| Compound | Symmetry | Case | Theory | Remark | Oxygen-17 hyperfine interaction tensor eigenvalue closest to zero [MHz] | Intermediate-magnitude principal value of the ¹⁷O hyperfine tensor [MHz] | Oxygen-17 hyperfine interaction tensor eigenvalue farthest from zero [MHz] | Core spin-polarisation contribution to A_iso(¹⁷O) [MHz] |
|---|---|---|---|---|---|---|---|---|
| low quartz (O2Si) | - | H_i-F_i, charge -1, spin 1/2, about C1 symmetry, nucleus: O with 2 Si at 1.60 to 1.70 Å, 2.29 Å from the atom with the most spin | HSE06 hybrid DFT | this charge is never the stable one | -22.5 | -22.6 | -47.8 | 6.21 |
| α-Al2O3 | R-3c | Ge_Al, charge 0, spin 1/2, about C3 symmetry, nucleus: O with 4 Al at 1.84 to 1.99 Å, 4.18 Å from the atom with the most spin, mean of 3 alike | HSE06 hybrid DFT | this charge is never the stable one | -4.95 | -5.01 | -7.46 | 0.48 |
| monoclinic HfO2 | P21/c | Mo_Hf, charge 0, spin 1, about C1 symmetry, nucleus: O with 1 Mo at 2.13 Å and 3 Hf at 2.14 to 2.25 Å, 2.13 Å from the atom with the most spin | HSE06 hybrid DFT | - | 0.21 | 4.18 | -4.97 | 1.07 |
| m-O2Zr | - | As_Zr, charge 0, spin 1/2, about C1 symmetry, nucleus: O with 3 Zr at 2.09 to 2.21 Å, 2.51 Å from the atom with the most spin | HSE06 hybrid DFT | this charge is never the stable one | -13.5 | -13.5 | -33.2 | 5.04 |